DFT results

metal-ferroelectric-metal stack of (111)-oriented Pca2_1 Hf0.5Zr0.5O2 and Pt(111) electrodes at zero bias, 6 cation planes thick, ordered alloy, fcc Pt strained to fit the film, abrupt single-domain model, polarization counted from cubic fluorite, with 1/2 N added for each outermost cation at its top interface, at the top electrode; LDA on r2SCAN+rVV10 geometries (remark: the same calculation in r2SCAN+rVV10 missed its lab check; an electrode reconstructed; includes any change in the interface's bonding); change in the interfacial barrier EC − EF on ferroelectric switching (P away from minus toward the electrode) 0.69 eV
Ir (Fm-3m, cubic), osmium diffusion by exchange with a vacancy, Ir-site substitutional–vacancy pair, vacancy also on the Ir site; DFT (r2SCAN) (remark: not checked against measurements); 3D migration barrier 3.19 eV; maximum saddle-point energy of the dopant-moving jumps, with the lowest dopant–vacancy pair as zero 3.19 eV; vacancy–solute binding energy, positive for attraction -0.01 eV
zinc-blende InP, cadmium-nitrogen pair (Cd_In–N_P), C3v-symmetric defect, net charge -1; HSE06 at r2SCAN's lattice; mean bond length d_N–In from the defect N to its 3 nearest In atoms (64-atom host supercell, 1×1×1 k-mesh) 2.204 Å
reactant complex of the gas-phase insertion Si(CH3)3(N(CH3)2) + SiHCl → CH3N(CH3)Si(CH3)2SiHClCH3, multiplicity: singlet; PW6B95-D3(BJ)//ωB97X-D3(BJ) (remark: not checked against measurements); relative enthalpy ΔH at 298 K (isolated reactants taken as zero) -121.6 kJ mol⁻¹
I-substituted 2H-MoSe2 (P63/mmc, 6.25% of the Se sublattice, 2.0×10²¹ dopants/cm³), layered bulk, neutral dopants in a periodic supercell, undoped r2SCAN+rVV10 lattice parameters, without SOC; r2SCAN on r2SCAN+rVV10 geometries (remark: the same calculation in HSE06 missed its lab check; the sampled k-points may miss some valleys); optical effective mass of the undoped host with the same number of electrons added in a jellium background 0.773 mₑ; unscreened Drude plasma energy with the dopants replaced by jellium at the same free-electron density 1.90 eV
interstitial B near the interface of SiO2 on Si3N4, 1.1 Å into the amorphous Si3N4 from interface 2, bonded to 1 N + 2 O at charge +3, bonded to 1 N + 1 O + 1 Si at charge -1; DFT (r2SCAN) (remark: one site in one model; shallow levels aren't counted; includes a wider rearrangement of the stack; its rebonding leaves an atom further out short of a bond); equilibrium trap charge state with EF at Ev of a-Si3N4 3 e; stable charge state at the CBM of amorphous Si3N4 -1 e
rutile TiO2 (P42/mnm), Cu on Ti's site, net spin 3 μB at charge 0 and 2 μB at charge -1; hybrid DFT (HSE06) (remark: the same atoms are lower as another defect; depends on the cell's size; the host itself traps this carrier about as well); E(-1/0) - E_VBM 0.41 eV; E_CBM - E(-1/0) 3.01 eV
excess Rh atom in non-crystalline Nb2O5, averaged over cells with only the lowest-energy site of each counted; DD-PBE0 on r2SCAN geometries (remark: not checked against measurements; a learned potential made the glass); E(+1/+3) - E_VBM 2.96 eV; E(-1/+1) - E_VBM 3.71 eV
reaction Ta((CH3)3CN)(N(CH3)2)3* → Ta(N(CH3)2)3* + (CH3)3CN* on N-terminated ε-TaN(10-11); harmonic transition-state theory on rev-vdW-DF2 (remark: this method missed its lab check on barriers; a much lower path may exist); log10 of the forward rate constant in s⁻¹ at 200 °C 1.1; log10 of the forward rate constant in s⁻¹ at 300 °C 3.2; log10 of the forward rate constant in s⁻¹ at 400 °C 4.7; base-10 logarithm of the per-site reverse rate constant in s⁻¹ at 300 °C and unit coverages -11.5; common logarithm of the reaction probability per molecule striking the surface from the gas at 300 °C 0.0
In at the (530)[001] Σ17 symmetric tilt GB in bcc Mo, one solute per 0.87 nm² of boundary area; RPBE (remark: only its sign in r2SCAN was checked against measurements); ΔW_sep per solute atom (Rice-Wang), as-cleaved solute site, negative for embrittlement -1.31 eV
vapor-phase conversion of TaCl5 and Ga(CH3)3 into Ta(CH3)Cl4 and Ga(CH3)2Cl by exchange of ligands; transition-state theory with Eckart tunneling on PBE0-D3(BJ)//ωB97X-D3(BJ) (remark: not checked against measurements; overstated, as the saddle lies below the reactants); log₁₀[k∞(100 °C)/(cm³ molec⁻¹ s⁻¹)] -12.4; log₁₀[k∞(200 °C)/(cm³ molec⁻¹ s⁻¹)] -12.8; log₁₀[k∞(300 °C)/(cm³ molec⁻¹ s⁻¹)] -13.1; log₁₀[k∞(400 °C)/(cm³ molec⁻¹ s⁻¹)] -13.3
H2O2(ads) → OOH(ads) + H(ads) on Rh(111) at a CH2CHCH2 precoverage of 3.0 nm⁻², 1.01 nm² surface supercell; r2SCAN+rVV10//rev-vdW-DF2 (remark: the same calculation in rev-vdW-DF2 missed its lab check on clean surfaces' barriers; the slab's lower magnetic state isn't used; a reactant or product has no intact minimum; the clean surface's value is doubtful); transition-state destabilisation relative to the clean surface, both energies referenced to the gas (positive = less stable) 0.13 eV
clean NiAl(110) slab, Cl atom (bonded to W, and to Al of the surface; Cl-W 2.43 Å, Cl-surface Al 2.34 Å; one of 2 alike) of intact adsorbed WOCl4, coverage 1.08 × 10¹⁴ cm⁻²; RPBE ΔSCF on r2SCAN+rVV10 geometries (remark: its lab check passed, but had no case like this; partly dissociated, with a bond stretched by over 18%); EB(Cl 2p3/2) (EF = 0, calibrated to one experimental line) 198.97 eV
beta-Ga2O3 (C2/m), S on O's site next to a vacancy of O, on the O site with 3 Ga neighbours at a mean 1.91 Å and the O site with 3 Ga neighbours at a mean 1.87 Å, net spin 1 μB at charge +1 and 0 μB at charge 0, in a metastable form at charge +1; HISS (remark: one charge is never the lowest (negative U); such values missed their lab check); spectral width of the emission at T = 0 K (e⁻ capture, initial q = +1) 0.54 eV
the reaction H2* → 2 H* on Al/Rh-terminated RhAl(110) precovered with 6.9 Cl per nm², 1.01 nm² cell; harmonic transition-state theory on optB88-vdW//rev-vdW-DF2 (remark: the same calculation in rev-vdW-DF2 missed its lab check on clean surfaces' barriers; any barrier to entering the layer is left out); log10 of the reactive uptake coefficient at 300 °C, excluding site blocking by the layer -0.5
a-In-Zn-O (cation ratio In:Zn = 1:2), O atom (bonded to 2 In and 2 Zn; 3.00 Å from the defect) at an O vacancy (charge +2; the missing O was bonded to 1 In and 3 Zn; nearest metals Zn at 2.1 Å, Zn at 2.3 Å, In at 2.6 Å, Zn at 2.9 Å and Zn at 2.9 Å); HSE06 on r2SCAN geometries (remark: such values missed their lab check; a learned potential made the glass; the sign means little, as η is near 1); ¹⁷O C_Q 2.73 MHz
w-AlN, aluminum-site sodium, spin magnetic moments of 2 and 3 μB in charge states +2 and +1, respectively; HISS (remark: the spin is unsure; may be a broken-symmetry spin state; the carrier changes its orbital on the way; such barriers missed their lab check, and real ones can be far lower); classical barrier for hole capture at charge state +1 (configuration-coordinate diagram) 0.01 eV; ΔEb for h⁺ capture (Marcus), initial charge state +1 0.01 eV
ZnInGaO4 (R3m), As on Ga's site, ordered model, neutral, 1e20 defects/cm³, 300 K, relaxation-time approximation; r2SCAN + T-matrix and Boltzmann transport (remark: this method missed its lab check; the real, disordered material conducts heat much less well; rough, as an atom is too loosely held to be harmonic); MFP below which phonons contribute 50% of the lattice thermal conductivity 170 nm
initial complex formed between MoCl5 and SiHCl in the gas phase en route to the insertion product Mo(SiHCl2)Cl4, multiplicity: doublet; ωB97X-D3(BJ); Mo-Cl internuclear distance for the bond broken in going from reactants to products 2.58 Å; Mayer bond order of the Mo–Cl bond broken in the reaction 0.50; distance between the Mo and Si atoms that become bonded in the reaction 3.16 Å; MBO of the Mo–Si bond that forms in the reaction 0.25; distance between the Si and Cl atoms that become bonded in the reaction 2.19 Å; MBO of the Si–Cl bond that forms in the reaction 0.83
monoclinic HfO2 (P21/c), Ir on Hf's site, charge -2, spin 1/2, about C1 symmetry, nucleus: O with 2 Hf at 1.94 to 1.95 Å, 2.96 Å from the atom with the most spin; PBEsol on HSE06 geometries (remark: this charge is never the stable one); isotropic part of the ¹⁷O hyperfine tensor -2.40 MHz; ¹⁷O dipolar hyperfine coupling T (A∥ = a_iso + 2T) -1.76 MHz; CQ(¹⁷O) 1.00 MHz; net unpaired spin inside the atomic Voronoi polyhedron 0.012 electrons
C (Fd-3m), Al on C's site next to interstitial C, charge 0, spin 1/2, about C1 symmetry, nucleus: C with 4 C at 1.49 to 1.55 Å, 2.24 Å from the atom with the most spin; hybrid DFT (HSE06); isotropic ¹³C hyperfine coupling constant 33.9 MHz; dipolar ¹³C hyperfine coupling constant T (A∥ = a_iso + 2T) 3.92 MHz; net unpaired spin inside the atomic Voronoi polyhedron 0.030 electrons; s-orbital spin population in the atom's PAW sphere 0.005 electrons; net p-electron spin within the atom's projector augmented-wave sphere 0.017 electrons
amorphous In-Ga oxide (In:Ga = 1:2), In atom (neighbours O at 2.04, 2.12, 2.15 and 2.30 Å; H at 1.81 Å; nearest metal Ga at 3.25 Å; 1.81 Å from the defect) at interstitial H (charge -1; as H on metal; nearest metals In at 1.8 Å, In at 1.9 Å, Ga at 2.6 Å, Ga at 3.0 Å and Ga at 3.1 Å); LAK ΔSCF on r2SCAN geometries (remark: not checked against measurements; a learned potential made the glass; usually not the lowest form at this charge; includes a lasting rearrangement of the glass; without the cell's charged background, about 0.2 eV higher per unit of positive charge); In 3d core-level shift (CLS) from the mean In binding energy in the pristine film 0.09 eV
reactant complex of the gas-phase oxidative addition IrCp + H2O → IrHCp(OH), triplet state; ωB97X-D3(BJ); entropy difference ΔS vs. free reactants (298 K, 1 bar) -136.1 J/(mol K); Hirshfeld group charge Q of the atoms originating from the first reactant -0.23 e; integrated spin density on the atoms of reactant 1 1.94
Si dangling bond (backed by three C) with N in place of the Si near the interface of nitrided SiO2 on the polar faces of 4H-SiC, 0.7 Å from interface 1 into the 4H-SiC, Si-face (0001) 4H-SiC in contact with nitrided SiO2; HISS (remark: one site in one model; not checked against measurements); passivation reaction energy (negative if exothermic) exchanging atoms with N2 molecules and Si (Fermi level at mid-gap of 4H-SiC) 3.54 eV